Computed values

[DFT (r2SCAN)] Na5C4S2 (Cmcm): energy of formation = -0.65 eV per atom
[r2SCAN+U with the gap of HSE06, with independent particles] VSi2O6 (C2/c): film's extinction coefficient k at 193 nm = 0.48, film's refractive index n at 193 nm = 1.79
[DFT (r2SCAN)] CaO2 (Immm): net moment = 0.00 μB per atom
[DFT (r2SCAN)] Na5Ca2LaN2 (R-3m), spin-orbit: if heavy: phonon-limited resistivity at 300 K along the best direction = 4.53 μΩ cm, ratio of the highest to the lowest resistivity by direction = 145.63, phonon-limited resistivity at 77 K by Ziman's formula in r2SCAN, with any correction for spin-orbit coupling = 1.15 μΩ cm, rise of the phonon-limited resistivity with temperature at 300 K in r2SCAN, with any correction for spin-orbit coupling = 0.362 % per K, Drude lifetime of the electrons at 300 K in r2SCAN, with any correction for spin-orbit coupling = 41.8 fs, plasma energy in r2SCAN, with any correction for spin-orbit coupling = 4.16 eV
[DFT (r2SCAN)] Be2Al2O5 (Cm): energy of formation = -3.02 eV per atom
[DFT (r2SCAN)] BaPd2O4 (I41/a): volume = 14.6 Å³ per atom
[DFT (r2SCAN)] KSr3Ti2Ta2O12 (P4/mmm): volume = 12.5 Å³ per atom
[DFT (r2SCAN)] SnSe (Ama2), (010) face: surface energy = 0.10 J/m²
[DFT (PBEsol)] ScZrMo2C4 (P-3m1): energy of formation = -0.52 eV per atom
[PBEsol+DMFT at 600 K with no U on the anions and a fixed double counting, paramagnetic, from the conductivity under 0.5 eV] FeCoP2 (Pmn21), double counting: fixed, bands: pbesol, kelvin: 600, wavelength: 5000: plasma energy of the conductivity under 0.5 eV by DMFT = 2.74 eV
[r2SCAN, harmonic] Cu7Be6 (R-3m): lowest optical phonon at Γ (negative if imaginary) by r2SCAN = 78 cm⁻¹, highest phonon at Γ without the LO shift by r2SCAN = 765 cm⁻¹, lowest phonon among the waves that double the cell (negative if imaginary) by r2SCAN = 56 cm⁻¹, most imaginary phonon (negative, or 0 if there is none) by r2SCAN = 0 cm⁻¹, top of the phonon spectrum by r2SCAN = 771 cm⁻¹, mean phonon frequency by r2SCAN = 314 cm⁻¹
[r2SCAN, for the best-conducting or the mean polarisation] Nd14Cu2P6S7 (R-3m): energy of the lowest plasmon for the best-conducting or the mean polarisation = 1.86 eV
[DFT (r2SCAN)] α-Ta5Si3 (I4/mcm): shear modulus = 146 GPa, Young's modulus = 362 GPa
[r2SCAN+rVV10] Pd6TeO8 (Fm-3m), (311) face: surface energy = 1.19 J/m²
[r2SCAN, from the Fermi surface] TiNiPd2 (Cmcm): mean plasma frequency = 2.14 eV
[DFT (r2SCAN)] Cs2TiMo3O12 (P321): net moment = 0.00 μB per atom
[r2SCAN+rVV10] Ba4PtSb2 (I-42d): bulk modulus = 31 GPa
[r2SCAN+rVV10] LiGe3As3 (C2/m): net moment = 0.00 μB per atom
[DFT (r2SCAN)] SrTi2O5 (Pmmn), temperature: 300: lattice thermal conductivity along c at 300 K by the Boltzmann equation in r2SCAN = 4.26 W/(m K)
[DFT (r2SCAN)] DyPaNi2B8 (I4/mmm), (111) face, NM calculation: surface energy = 2.04 J/m²
[hybrid DFT (HSE06)] K2MgS2 (Ibam), temperature: 300: lattice thermal conductivity in its best direction at 300 K by the Boltzmann equation in HSE06 = 1.94 W/(m K), mean lattice thermal conductivity with one isotope of each element at 300 K by the Boltzmann equation in HSE06 = 1.40 W/(m K), share of the heat-carrying phonons' scattering that is by four-phonon collisions at 300 K by the Boltzmann equation in HSE06 = 15.4 %, free path beyond which half of the heat is carried at 300 K by the Boltzmann equation in HSE06 = 5.8 nm, lattice thermal conductivity along a at 300 K by the Boltzmann equation in HSE06 = 1.19 W/(m K), lattice thermal conductivity along b at 300 K by the Boltzmann equation in HSE06 = 1.02 W/(m K)
[DFT (r2SCAN)] Hf2Zr6Ta2O21 (Ima2): density = 7.85 g/cm³, energy above competing phases = 13 meV/atom, cohesive energy = 7.54 eV/atom
[r2SCAN+rVV10] Sc2Zr3Te6 (P-31m) (remark: the magnetic order is undecided): largest atomic moment = 0.25 μB, magnetisation = 0.00 T, size of the spin polarisation at Fermi level = 0.00 %, lead of parallel spins over the best other order = -3 meV per magnetic atom
[Boltzmann equation in r2SCAN, with Rb's mass set to 204.4] Rb5AlO4 (P21/c), temperature: 300, mass of: Rb, mass: 204.4: share of the lattice thermal conductivity that is tunnelling between modes at 300 K by the Boltzmann equation in r2SCAN, with one element's mass changed = 44.18 %, share of the heat-carrying phonons' scattering that is by four-phonon collisions at 300 K by the Boltzmann equation in r2SCAN, with one element's mass changed = 15.0 %, free path beyond which half of the heat is carried at 300 K by the Boltzmann equation in r2SCAN, with one element's mass changed = 4.0 nm, lattice thermal conductivity along a at 300 K by the Boltzmann equation in r2SCAN, with one element's mass changed = 0.42 W/(m K), lattice thermal conductivity along b at 300 K by the Boltzmann equation in r2SCAN, with one element's mass changed = 0.45 W/(m K), lattice thermal conductivity along c at 300 K by the Boltzmann equation in r2SCAN, with one element's mass changed = 0.43 W/(m K)